Calculated properties

- F-covered monoclinic ZrO2(-111), 18.0 F atoms/nm², top Zr atom (originally bonded to 6 F; already out on the surface, 6.4 Å from its lattice site) carrying 3 CH3 (the surface has 3 F fewer), in a rebuilt form of the surface, 1.33 nm² cell: r2SCAN+rVV10 (remark: the surface has many rebuilt forms, and lower ones may exist; the surface is metastable, as it has a lower form) Bader partial charge on the zirconium atom 2.37 e, overall QTAIM (Bader) charge of the ligands -1.52 e, Δz(Zr), outward positive 0.08 angstrom, smallest bond length linking the zirconium atom to the surface 2.27 angstrom, number of remaining Zr–surface bonds 3